Calculated properties

Calculations on CsKSiF6 (F-43m) with BLYP yield a mean electron effective mass of 0.56 m_e.
Calculations on the (1 1 0) face of RuNi2Cu (P4/mmm) (7.3 Å film) with DFT (PBEsol) yield a computed band gap of 0.00 eV.